DFT results

HSE06 on r2SCAN geometries gives a Ga atom (bonded to 4 O; 3.38 Å from the defect) at an O vacancy holding one H (charge +1; as H on metal; the missing O was bonded to 1 In and 2 Ga; nearest metals Zn at 2.0 Å, In at 2.3 Å, Ga at 2.7 Å, Ga at 3.1 Å and Ga at 3.4 Å) in non-crystalline In–Ga–Zn oxide with [In]:[Ga]:[Zn] = 1:4:1 (remark: such values missed their lab check; a learned potential made the glass; includes a lasting rearrangement of the glass) a C_Q(⁷¹Ga) of -10.7 MHz.
scalar-relativistic CCSD(T) predicts that a single gas-phase pair of neutral Ge and Mo atoms (lowest electronic state found, relative to the separate atoms) (remark: not checked against measurements) has an E$_{int}$ at R = 1.6 Å of 9.138 eV, an E$_{int}$ at R = 1.8 Å of 2.100 eV, an E$_{int}$ at R = 2 Å of -0.652 eV and an E$_{int}$ at R = 2.2 Å of -1.449 eV.
DD-r2SCAN predicts that Pt on Si's site next to interstitial H in diamond cubic Si (Fd-3m) (net spin 0 μB at charge +1 and 1 μB at charge 0) (remark: such values missed their lab check) has a vertical emission energy for radiative electron capture at charge state +1 of 0.68 eV, a vertical photoionization energy for electron emission from charge state 0 of 0.97 eV, a vertical PL energy, valence band hole captured by the defect at q = 0 of 0.18 eV and a Franck-Condon photoionization energy for hole release from charge +1 of 0.47 eV.
transition-state theory on ωB97M-V//r2SCAN+rVV10 gives the reaction [C6H6N]* + Hf(OtBu)4 → OtBu* + [C6H6N]Hf(OtBu)3 (Hf(OtBu)4 = tetrakis(tert-butoxo)hafnium) at a full inhibitor layer of aniline (bound by aniline + OH* → C6H6N* + H2O; 4.2 per nm²), less one molecule per cell, on a-HfO$_{2}$ (6.7 OH/nm²) (1.19 nm² cell, gas at 10 Pa) (remark: not checked against measurements; an unconfirmed saddle; crowded by its periodic images; one patch of a glass that a learned potential made; with estimated vibrations) a base-10 logarithm of the unimolecular rate constant from the adsorbed state in s⁻¹ at 250 °C of -3.7.